Computed values

crystal	case	functional	remark	closest chromium–oxygen distance, charge state +6 [Å]	closest chromium–oxygen distance, charge state +4 [Å]	closest chromium–oxygen distance, charge state +3 [Å]	closest chromium–oxygen distance, charge state +1 [Å]	closest chromium–oxygen distance, charge state 0 [Å]
alpha-niobium dioxide	$\mathrm{Cr_{i}}$ center	HSE	this charge state isn't settled	1.95	1.95	1.97	2.00	1.94